Calculated properties

When MgNiPt4Ga2 (P4/mmm) is calculated with r2SCAN meta-GGA, the C11 is 266 GPa, the C12 is 163 GPa, the C13 is 164 GPa, the C33 is 250 GPa, the C44 is 89.2 GPa and the C66 is 109 GPa.
We ran r2SCAN meta-GGA on Zr4CuAs (P4/mcc, No. 124) and found that its plasma frequency ωp is 2.85 eV, its root-mean-square Fermi velocity is 2.85 ×10⁵ m/s, its ρ0 × λ is 18.8 ×10⁻¹⁶ Ω m², its plasma frequency along the direction where it is lowest is 2.44 eV, its plasma frequency along the direction where it is highest is 3.53 eV and its product of resistivity and electron mean free path along the most favourable axis is 13.4 ×10⁻¹⁶ Ω m².
We ran HSE06 hybrid DFT on Tl3BiPu2Te6 (C2/m, No. 12) and found that its theoretical E_gap is 1.00 eV.
We ran r2SCAN+rVV10 on C12H11N5O6S (P-1, No. 2) and found that its 2p orbital population per N atom (occupied states) is 3.3, its DOS-weighted average of E − E_VBM over occupied N 2p states is -4.80 eV, its 3p orbital population per S atom (occupied states) is 1.5 and its DOS-weighted average of E − E_VBM over occupied S 3p states is -7.39 eV.
When Ba2AgAu (Pmc21, No. 26) is calculated with r2SCAN meta-GGA, the interband ε2 at 3 eV is 5.4 and the interband ε2 at 5 eV is 4.2.
When La4Cu2N (C2/m, No. 12) is calculated with r2SCAN meta-GGA, the 5d orbital population per La atom (occupied states) is 2.1, the occupied La 5d band centre relative to EF is -1.66 eV, the 4f orbital population per La atom (occupied states) is 0.2, the occupied La 4f band centre relative to EF is -1.70 eV, the 3d orbital population per Cu atom (occupied states) is 9.7 and the occupied Cu 3d band centre relative to EF is -3.13 eV.
When La8Ir2Pt3 (C2/m) is calculated with r2SCAN meta-GGA, the C11 is 69.5 GPa, the C12 is 29.7 GPa, the C13 is 23.3 GPa, the C22 is 65.3 GPa, the C23 is 22.8 GPa and the C33 is 37.2 GPa.
We ran HSE06 hybrid DFT on Li4MnSbO6 (C2, No. 5) and found that its theoretical direct band gap is 2.90 eV and its theoretical band gap in the presence of spin-orbit coupling is 2.82 eV.
We ran r2SCAN meta-GGA on Pd4In3Al (R3, No. 146) and found that its mean Bader charge on palladium atoms is -0.83 e, its mean Bader charge on indium atoms is 0.58 e and its mean Bader charge on aluminum atoms is 1.56 e.
We ran r2SCAN+rVV10 on TlMnGeSe3 (P21/m, No. 11) and found that its zz component of the Ge electric-field-gradient tensor in its principal axis system is -5.07 ×10²¹ V/m², its EFG asymmetry (Ge) is 0.18, its magnitude of CQ(Ge) is 24.0 MHz and its position of the highest-frequency peak in the germanium NQR spectrum is 4.00 MHz.
We ran r2SCAN meta-GGA on LaHfAu2Ga2 (P-6m2, No. 187) and found that its magnetic moment per atom is 0.12 μB per atom.
We ran r2SCAN+U+rVV10 on RbMn2Cl5 (Cmcm) and found that its cell volume per atom is 24.7 Å^3/atom.